crystal & space group & case & theory & bulk modulus K [GPa] \\
\hline
LiHfIrSi & F$\bar{4}$3m, #216 & - & DFT-PBEsol & 180 \\
Sr$_{2}$MgGa$_{2}$As$_{4}$ & C2/m, #12 & - & MACE-MPA-0 (machine-learned potential) & 42 \\
ordered ScAgCuIn$_{0.5}$Ga$_{0.5}$ & P$\bar{4}$m2, #115 & - & hybrid DFT (HSE06) & 97 \\
RuGe2 & P4/mmm & on the lattice of RuSi2 & DFT (r2SCAN) & 257 \\